With PET-OMAD-S (machine-learned potential), we obtain for NaLiGe2 [C2] a formation energy of -0.1 eV/atom.
With DFT (PBEsol), we obtain for GaAlNAs [Pmm2] a formation energy of -0.4 eV/atom.